the C + Se system (two neutral atoms in free space) (lowest state found, E<sub>int</sub>/V<sub>nn</sub>, with V<sub>nn</sub> the nuclear repulsion energy) was studied in scalar-relativistic r²SCAN (remark: not checked against measurements), where its Coulomb screening function at an internuclear distance of 0.9 Å equals 0.0173, its Coulomb screening function at an internuclear distance of 1 Å equals 0.0108, its Coulomb screening function at an internuclear distance of 1.1 Å equals 0.00590, its Coulomb screening function at an internuclear distance of 1.2 Å equals 0.00238, its Coulomb screening function at an internuclear distance of 1.3 Å equals -4.88e-05 and its Coulomb screening function at an internuclear distance of 1.4 Å equals -0.00167.
Within scalar-relativistic r²SCAN, the As + Ag system (two neutral atoms in free space) (lowest state found, E<sub>int</sub>/V<sub>nn</sub>, with V<sub>nn</sub> the nuclear repulsion energy) (remark: not checked against measurements) is found to have a Coulomb screening function at an internuclear distance of 1.4 Å of 0.00162, a Coulomb screening function at an internuclear distance of 1.5 Å of 0.00106, a Coulomb screening function at an internuclear distance of 1.6 Å of 0.000662, a Coulomb screening function at an internuclear distance of 1.8 Å of 0.000188, a Coulomb screening function at an internuclear distance of 2 Å of -4.51e-05 and a Coulomb screening function at an internuclear distance of 2.2 Å of -0.000152.
Within scalar-relativistic r²SCAN, the Kr + Ba system (two neutral atoms in free space) (lowest state found, E<sub>int</sub>/V<sub>nn</sub>, with V<sub>nn</sub> the nuclear repulsion energy) (remark: not checked against measurements) is found to have a Coulomb screening function at an internuclear distance of 0.8 Å of 0.0165, a Coulomb screening function at an internuclear distance of 0.9 Å of 0.0120, a Coulomb screening function at an internuclear distance of 1 Å of 0.00899, a Coulomb screening function at an internuclear distance of 1.1 Å of 0.00690, a Coulomb screening function at an internuclear distance of 1.2 Å of 0.00533 and a Coulomb screening function at an internuclear distance of 1.3 Å of 0.00413.
Within scalar-relativistic r²SCAN, the B + W system (two neutral atoms in free space) (lowest state found, E<sub>int</sub>/V<sub>nn</sub>, with V<sub>nn</sub> the nuclear repulsion energy) (remark: not checked against measurements; lacks spin-orbit coupling, which matters here) is found to have a Coulomb screening function at an internuclear distance of 1.3 Å of 0.00164, a Coulomb screening function at an internuclear distance of 1.4 Å of 0.000675, a Coulomb screening function at an internuclear distance of 1.5 Å of -2.63e-07, a Coulomb screening function at an internuclear distance of 1.6 Å of -0.000464 and a Coulomb screening function at an internuclear distance of 1.8 Å of -0.000938.